First-principles data

formula & system & theory & remark & result \\
\hline
F interstitial in amorphous Ga$_2$O$_3$ & total charge -1, fluoride configuration, F bonded 1.94 Å from one Ga and 2.13 Å from another & r2SCAN & a learned potential made the glass & largest harmonic vibrational wavenumber with only the defect atoms free to move 416 cm^-1; Bader charge of that F -0.81 e \\
bare Ru(0001) & surface Ru atom (bonded to 9 Ru, and to 2 C of the adsorbate; 0.2 Å above the adsorbate-free surface's top heavy atom) beside intact adsorbed 1,3-dimethylimidazol-2-ylidene, coverage 0.99 per nm² & r2SCAN+rVV10 & - & smallest bond length d(Ru–Ru) 2.71 Å; largest bonded Ru–Ru distance 2.80 Å; surface–adsorbate Ru–C bond length 2.21 Å \\